Calculated properties

crystal  space group  system  theory  density of electronic states g(E) within roughly 0.4 eV on either side of the Fermi level [states/eV per atom]
Al₆Cu₅Rh  Pmmm  neutral rhodium-on-copper antisite (next to 8 Al, 5 Cu and 1 Rh), cell size N_atoms = 24  r2SCAN  0.232